Computed values

r2SCAN predicts that Ca2CeO4 (Pbam) has a density of 4.66 g/cm³, an energy above the convex hull of competing phases of 39 meV atom⁻¹ and a cohesive energy (E_coh) of 6.18 eV atom⁻¹.
r2SCAN gives Mn5Ga2Si (Cmcm) a density of 6.53 g/cm³, an energy above the convex hull of competing phases of 29 meV atom⁻¹, a cohesive energy (E_coh) of 3.54 eV atom⁻¹ and a total density of states (TDOS) at EF of 0.47 per eV per atom.
r2SCAN predicts that Cd2In2O5 (R3m) has a density of 6.72 g/cm³, an energy above the convex hull of competing phases of 104 meV atom⁻¹ and a cohesive energy (E_coh) of 3.85 eV atom⁻¹.
r2SCAN predicts that ZrAuIn (P-62m) has a density of 10.94 g/cm³, an energy above the convex hull of competing phases of 118 meV atom⁻¹, a cohesive energy (E_coh) of 4.34 eV atom⁻¹ and a total density of states (TDOS) at EF of 0.57 per eV per atom.
r2SCAN gives Y2CoAl8 (P4/mmm) a density of 3.84 g/cm³, an energy above the convex hull of competing phases of 19 meV atom⁻¹, a cohesive energy (E_coh) of 4.24 eV atom⁻¹ and a total density of states (TDOS) at EF of 0.29 per eV per atom.
r2SCAN predicts that nickel digermanide (Cmce) has a density of 7.62 g/cm³, an energy above the convex hull of competing phases of 89 meV atom⁻¹, a cohesive energy (E_coh) of 4.22 eV atom⁻¹ and a total density of states (TDOS) at EF of 0.37 per eV per atom.
r2SCAN+rVV10 predicts that Sr2TaNb4O9 (P4/mmm) has a density of 7.04 g/cm³, an energy above the convex hull of competing phases of 2 meV atom⁻¹, a cohesive energy (E_coh) of 6.93 eV atom⁻¹ and a total density of states (TDOS) at EF of 0.14 per eV per atom.
r2SCAN gives Mg3AlSbO7 (I4mm) a density of 4.12 g/cm³, an energy above the convex hull of competing phases of 426 meV atom⁻¹ and a cohesive energy (E_coh) of 4.85 eV atom⁻¹.
r2SCAN predicts that Hf2CP (P63/mmc) has a density of 10.95 g/cm³, an energy above the convex hull of competing phases of 25 meV atom⁻¹, a cohesive energy (E_coh) of 7.17 eV atom⁻¹ and a total density of states (TDOS) at EF of 0.37 per eV per atom.
r2SCAN gives BaNb4O6 (P4/mmm) a density of 6.96 g/cm³, an energy above the convex hull of competing phases of -3 meV atom⁻¹, a cohesive energy (E_coh) of 6.74 eV atom⁻¹ and a total density of states (TDOS) at EF of 0.21 per eV per atom.
r2SCAN+U+rVV10 gives NaCuO (I4/mmm) a density of 3.86 g/cm³ and an energy above the convex hull of competing phases of -45 meV atom⁻¹.
r2SCAN predicts that rhombohedral molybdenum diboride has a density of 7.13 g/cm³, an energy above the convex hull of competing phases of -50 meV atom⁻¹, a cohesive energy (E_coh) of 6.43 eV atom⁻¹ and a total density of states (TDOS) at EF of 0.31 per eV per atom. Experiment gives it a density of 7.12 g/cm³ (rhomb). Experiment gives MoB2 (phase not stated) a cohesive energy of 446.1 kcal/mol (derived from formation enthalpy at 298 K).
r2SCAN+rVV10 gives lithium metathiogermanate (Cc) a density of 2.53 g/cm³, an energy above the convex hull of competing phases of -19 meV atom⁻¹ and a cohesive energy (E_coh) of 3.78 eV atom⁻¹.
r2SCAN predicts that chalcopyrite CuBS2 has a density of 4.09 g/cm³, an energy above the convex hull of competing phases of -15 meV atom⁻¹ and a cohesive energy (E_coh) of 4.43 eV atom⁻¹.
r2SCAN+rVV10 gives Hf2Te3 (R-3) a density of 8.91 g/cm³, an energy above the convex hull of competing phases of 11 meV atom⁻¹, a cohesive energy (E_coh) of 5.08 eV atom⁻¹ and a total density of states (TDOS) at EF of 0.37 per eV per atom.
r2SCAN gives jervisite (NaScSi2O6) a density of 3.21 g/cm³, an energy above the convex hull of competing phases of -32 meV atom⁻¹ and a cohesive energy (E_coh) of 6.31 eV atom⁻¹.
r2SCAN+rVV10 gives Ti2NbBi (P42/mmc) a density of 8.84 g/cm³, a cohesive energy (E_coh) of 4.92 eV atom⁻¹ and a total density of states (TDOS) at EF of 0.76 per eV per atom.
r2SCAN+rVV10 predicts that Y3NbO (Pm-3m) has a density of 5.80 g/cm³, an energy above the convex hull of competing phases of 229 meV atom⁻¹, a cohesive energy (E_coh) of 5.60 eV atom⁻¹ and a total density of states (TDOS) at EF of 0.79 per eV per atom.
HSE06 predicts that Ho5Ni2Te2 (Cmcm) (spin polarisation off) has a density of 8.54 g/cm³.
r2SCAN predicts that Ge2TeS (P21/m) has a density of 4.78 g/cm³ and a cohesive energy (E_coh) of 3.32 eV atom⁻¹.
r2SCAN+rVV10 predicts that BaBi2O(BO3)2 (P63/m) has a density of 6.97 g/cm³, an energy above the convex hull of competing phases of 33 meV atom⁻¹ and a cohesive energy (E_coh) of 5.58 eV atom⁻¹.
r2SCAN gives Hf3Ge2 (P4/mbm) a density of 12.06 g/cm³, a cohesive energy (E_coh) of 6.13 eV atom⁻¹ and a total density of states (TDOS) at EF of 0.606 per eV per atom.
r2SCAN+D4 gives HfTi4Se10 (C2/m) a density of 5.57 g/cm³, an energy above the convex hull of competing phases of 9 meV atom⁻¹ and a total density of states (TDOS) at EF of 0.08 per eV per atom.
r2SCAN predicts that CaMg3(CO3)4 (R-3) has a density of 2.94 g/cm³, an energy above the convex hull of competing phases of 4 meV atom⁻¹ and a cohesive energy (E_coh) of 5.85 eV atom⁻¹. In the lab, CaMg3(CO3)4 (huntite, R32) shows a density of 2.88 g/cm³ (X-ray).
PBEsol predicts that scandium digermanide (Cmcm) has a density of 5.92 g/cm³, an energy above the convex hull of competing phases of -35 meV atom⁻¹ and a total density of states (TDOS) at EF of 0.37 per eV per atom.
r2SCAN predicts that Cd3Te2S (Cc) has a density of 5.47 g/cm³, an energy above the convex hull of competing phases of 20 meV atom⁻¹ and a cohesive energy (E_coh) of 2.41 eV atom⁻¹.
r2SCAN predicts that silicon(IV) oxide (P6222) has a density of 2.44 g/cm³, an energy above the convex hull of competing phases of 11 meV atom⁻¹ and a cohesive energy (E_coh) of 6.43 eV atom⁻¹. In the lab, it shows a density of 2.53 g/cm³ (β-quartz) and a cohesive energy of 1859 kJ/mol (β-quartz, 873 K, enthalpy of atomisation from thermochemical data).
r2SCAN predicts that ScHf3 (P63/mmc) has a density of 10.69 g/cm³, an energy above the convex hull of competing phases of 13 meV atom⁻¹, a cohesive energy (E_coh) of 5.82 eV atom⁻¹ and a total density of states (TDOS) at EF of 0.62 per eV per atom.
r2SCAN+U gives CaMg14MnO16 (P4/mmm) a density of 3.68 g/cm³ and an energy above the convex hull of competing phases of 43 meV atom⁻¹.
r2SCAN predicts that MnFe6Ga6 (Immm) has a density of 7.53 g/cm³, an energy above the convex hull of competing phases of -11 meV atom⁻¹, a cohesive energy (E_coh) of 3.86 eV atom⁻¹ and a total density of states (TDOS) at EF of 0.33 per eV per atom.
r2SCAN+U gives AgZn3V4O12 (R-3) a density of 5.89 g/cm³ and an energy above the convex hull of competing phases of 127 meV atom⁻¹.
r2SCAN gives KBiO2 (C2/c) a density of 6.08 g/cm³, an energy above the convex hull of competing phases of -42 meV atom⁻¹ and a cohesive energy (E_coh) of 3.70 eV atom⁻¹.